DFT-PBEsol run on Cu2La2P3 [P-1, No. 2], Sb_{P} defect (8-fold site), 1/12 substitution finished: energy of substitution = 1.1 eV
DFT-PBEsol run on Al3In4P6As [R3m, No. 160], Hg_{In} defect (site 1 of 4), 1/12 substitution finished: energy of substitution = 1.3 eV
DFT-HSE06 run on WMo3Se6Te2 [Cm], As substituting for Se (site 1 of 3), 1 in 12 (remark: doubtful: it includes the strain energy of another functional's geometry) finished: energy of substitution = 1.5 eV
DFT (LDA) run on HgCu2SiS3Te [Cm, No. 8], Sb_{Si} defect, 1/4 substitution (remark: doubtful: it includes the strain energy of another functional's geometry) finished: energy of substitution = 1.8 eV
DFT-HSE06 run on β-W-type InNb3, Cu_{Nb} defect, 1/24 substitution finished: energy of substitution = 0.0 eV
DFT-PBEsol run on SbSeCl, I_{Se} defect in a sheet, 1/10 substitution (remark: doubtful) finished: energy of substitution = 0.4 eV
DFT-PBEsol run on Cu3Ca [R-3m, No. 166], Cd_{Ca} defect, 1/8 substitution finished: energy of substitution = 1.2 eV
vdW-DF-cx run on Y2IrPt3Al4 [P-4m2], La substituting for Y, 1 in 8 (remark: doubtful: it includes the strain energy of another functional's geometry) finished: energy of substitution = 0.1 eV
MS0 run on wolframite-type MgMoO4 [P2/c], Hf substituting for Mo, 1 in 4 (remark: doubtful: it includes the strain energy of another functional's geometry) finished: energy of substitution = -0.4 eV
r2SCAN+D3(BJ) run on Ga5InSb6 [P2, No. 3], Sn_{Sb} defect (next to 3 Ga and 1 In), 1/12 substitution (remark: doubtful) finished: energy of substitution = 0.7 eV
DFT-HSE06 run on ordered Ge0.5SiSn0.5C [Pmm2, No. 25], N_{C} defect (next to 4 Si), 1/8 substitution (remark: doubtful: it includes the strain energy of another functional's geometry) finished: energy of substitution = -0.3 eV
DFT-r2SCAN run on GaPtMg2O6 [R3, No. 146], Cd_{Ga} defect, 1/4 substitution finished: energy of substitution = 3.6 eV
r2SCAN+D3(BJ) run on rhombohedral bismuth selenide [R-3m, No. 166], Lu_{Bi} defect, 1/14 substitution finished: energy of substitution = -4.0 eV
rVV10 run on Mo3NbSe4Te4 [P3m1, No. 156], In_{Mo} defect (next to 6 Se), 1/9 substitution finished: energy of substitution = 2.6 eV
DFT-PBEsol run on AgIn5S4Se4 [P-42m], Zn substituting for In (next to 2 S and 2 Se), 1 in 10 finished: energy of substitution = 0.3 eV
DFT-HSE06 run on ZnCd2Te3 [P1, No. 1], As_{Te} defect (site 6 of 6), 1/12 substitution (remark: doubtful: it includes the strain energy of another functional's geometry) finished: energy of substitution = 1.8 eV